DFT results

Q: What does r²SCAN give for a neutral vacancy on the calcium sublattice in tetragonal Ca4Au3Sb [No. 139] (32 atoms per supercell, pure elements as reference) (remark: doubtful)?
A: The ΔE_f is 2.0 eV.

Q: What does r²SCAN give for a neutral In-on-Sc antisite in Sc3Pd2In3 [P-62m] (24-atom cell, from the pure elements)?
A: The ΔE_f is 1.5 eV.

Task: estimate the GGA-PBEsol result for a neutral Mn vacancy (site 1 of 3) in Nb6Mn5Ru [Immm] (24-atom cell, from the pure elements).
Answer: ΔE_f 1.5 eV

Task: estimate the r2SCAN-L result for a neutral vacancy on the nitrogen sublattice in tetragonal SrLaRh2N2 [No. 115] (24 atoms per supercell, pure elements as reference) (remark: doubtful: it includes the strain energy of another functional's geometry).
Answer: ΔE_f 2.9 eV

Q: What does r2SCAN+SOC give for a neutral Sn vacancy (next to 12 Ag) in Ag11CuSn3Sb [Pmm2] (32-atom cell, from the pure elements) (remark: doubtful: it includes the strain energy of another functional's geometry)?
A: The ΔE_f is 1.0 eV.

Q: What does HSE give for a neutral vacancy on the lanthanum sublattice (next to 6 Ni and 12 Pt) in trigonal LaPt4Ni [No. 162] (36 atoms per supercell, pure elements as reference) (remark: doubtful: it includes the strain energy of another functional's geometry)?
A: The ΔE_f is 6.3 eV.

Task: estimate the GGA-PBEsol result for a neutral W vacancy (site 2 of 2) in WIr2Co [Amm2] (32-atom cell, from the pure elements).
Answer: ΔE_f 3.1 eV

Task: estimate the r2SCAN+rVV10 result for a neutral cobalt-on-strontium antisite defect in monoclinic Sr2CoReO6 [No. 14] (40 atoms per supercell, pure elements as reference) (remark: not the ground state; doubtful: it includes the strain energy of another functional's geometry).
Answer: ΔE_f 6.1 eV

Q: What does GGA-PBEsol give for a neutral hydrogen interstitial in tetragonal Tl2HgSiTe4 [No. 121] (32 atoms per supercell, pure elements as reference)?
A: The ΔE_f is 0.8 eV.

Q: What does GGA-PBEsol give for a neutral N vacancy in CaSnN2 [I-42d] (32-atom cell, from the pure elements)?
A: The ΔE_f is 1.7 eV.

Task: estimate the BLYP result for a neutral lithium interstitial in tetragonal Ba3InSe4Cl [No. 140] (36 atoms per supercell, pure elements as reference) (remark: doubtful: it includes the strain energy of another functional's geometry).
Answer: ΔE_f 0.6 eV

Q: What does SevenNet-0 (machine-learned potential) give for a neutral C vacancy (site 1 of 4) in SnSi5C4Ge2 [Pmm2] (48-atom cell, from the pure elements) (remark: doubtful: it relaxed to a cell whose proportions differ from the given one's by over 8%)?
A: The ΔE_f is 1.0 eV.

Task: estimate the GGA-PBEsol result for a neutral vacancy on the nitrogen sublattice (site 1 of 5) in monoclinic Ga3Al3N5P [No. 6] (24 atoms per supercell, pure elements as reference).
Answer: ΔE_f 4.0 eV

Q: What does GGA-PBEsol give for a neutral germanium-on-platinum antisite defect (site 3 of 3) in monoclinic Pt5NiGe3 [No. 8] (27 atoms per supercell, pure elements as reference)?
A: The ΔE_f is 1.8 eV.

Task: estimate the GGA-PBEsol result for a neutral silicon self-interstitial in tetragonal Zr2Pt3PdSi4 [No. 115] (40 atoms per supercell, pure elements as reference).
Answer: ΔE_f 2.9 eV

Q: What does GGA-PBEsol give for a neutral Si interstitial in Si6C [R3m] (42-atom cell, Si-rich)?
A: The ΔE_f is 0.4 eV.